Calculated properties

SCAN predicts that ordered In0.5Al0.5Sb in R3m has an electron effective mass of 0.04 mₑ. DFT (PBE) gives ordered Na0.8Li0.2Br in I4/mmm a shear modulus (VRH average) of 11.78 GPa, a Hill Young's modulus EH of 29.58 GPa, an elastic constant C11 of 34.80 GPa, an elastic constant C12 of 14.09 GPa and an elastic constant C13 of 10.98 GPa. r2SCAN meta-GGA gives YSc2N3 in Immm (remark: doubtful: it includes the strain energy of another functional's geometry) a formation enthalpy of -2.09 eV/atom. LAK predicts that Pb3Si3N8 in R-3m (remark: doubtful: the gap is so narrow that the bands may be inverted) has a reciprocal of the direction-averaged inverse hole effective mass of 0.618 mₑ. DFT (PBEsol) gives MoRh in Cmmm (on the lattice of MoAg) a near-Fermi-level density of states (DOS, window half-width ≈ 0.2 eV) of 1.333 states/eV per atom and an average electron speed at the Fermi level of 4.113 10⁵ m/s. DFT-LDA predicts that FeNiB2 in Pmn21 has an a-axis lattice constant of 3.053 Å, a length of lattice vector b of 5.053 Å, a unit-cell edge length c of 3.903 Å, a density of 7.511 g cm⁻³, a mean distance to the closest neighbouring atom of 1.946 Å and a shortest B nearest-neighbour distance of 1.841 Å. PBE+D3(BJ) predicts that ordered GaSe0.25S0.75 in P-3m1 (P-3m1 ordering, 17% unlike pairs) has a reciprocal of the direction-averaged inverse hole effective mass of 0.360 mₑ and an energy difference ΔE with respect to the P3m1 ordered configuration of 0.102 meV per atom. PET-OMat-S (machine-learned potential) predicts that NiAgCu2 in P2/m (remark: without LO-TO splitting) has a highest phonon wavenumber at q = 0 (without LO–TO splitting) of 257 cm-1.